DFT results

The (10-10) facet of GaIn2BiO5 [No. 187] was studied in DFT (r2SCAN), where its surface energy σ equals 0.96 J/m².